At the r2SCAN+rVV10 level, monoclinic SnPd2As (P2_1/c, #14) shows a formation enthalpy of -0.43 eV per atom.